cubic K2ZrWO6 (space group Fm-3m) / r2SCAN / mass density: 5.70 g/cm³ / formation energy with respect to competing phases: 18 meV per atom / atomization energy per atom: 6.01 eV atom⁻¹
rhombohedral YNiAl4Ge2 (space group R-3m) / PBEsol / relative temperature coefficient of the electron-phonon resistivity, d(ln ρ)/dT, at 300 K: 0.40 % per K / density × phonon-limited electrical resistivity at 300 K: 69.9 μΩ cm g/cm³
monoclinic TiWO4 (space group C2/m) / PBEsol / computed band gap: 0.00 eV
orthorhombic MgP2H4 (space group Pna21) / PBEsol / computed E_g (direct): 3.23 eV
Sc2ZrO5 (space group P-1) / LDA / mean atomic volume: 11.2 Å^3/atom
sulvanite copper niobium selenide (space group P-43m) / DD-r²SCANH with spin-orbit coupling / energy by which the lowest direct gap exceeds the band gap with the DD-r2SCANH functional: 0.54 eV
orthorhombic Li2CdSiO4 (space group Pmn21) / DD-r²SCANH with spin-orbit coupling / energy by which the lowest direct gap exceeds the band gap with the DD-r2SCANH functional: 0.34 eV
monoclinic NaZnInTe3 (space group Cc) / r2SCAN / formation enthalpy: -0.67 eV atom⁻¹